formula  method  reactant Sn-N distance to the leaving group [Å]  Σ(Wiberg-Mayer bond orders) to the leaving ligand  inverse compliance constant of the breaking bond [N/m]  Bader charge of the leaving ligand in the reactant [e]  D_e to unrelaxed fragments [kJ/mol]
gas-phase reaction SnCl4(NMe3) → SnCl4 + NMe3  PBE0-D3(BJ)  2.401  0.35  62  0.16  155